wurtzite aluminum nitride, pair made of Zr at the Al position and Y at the Al position, charge -1, spin 1, about Cs symmetry, nucleus: Al with 4 N at 1.86 to 1.89 Å, 2.91 Å from the atom with the most spin, mean of 2 alike by r2SCAN on HSE06 geometries (remark: sensitive to the k-mesh) -> net unpaired spin inside the atomic Voronoi polyhedron 0.060 electrons
4H-silicon carbide, Ta at an interstitial site, 4H polytype, charge +2, spin 1/2, about Cs symmetry, nucleus: Si with 3 C at 1.76 to 1.92 Å and 1 Ta at 2.26 Å, 2.26 Å from the atom with the most spin by DD-PBE0 on HSE06 geometries -> net unpaired spin inside the atomic Voronoi polyhedron -0.010 electrons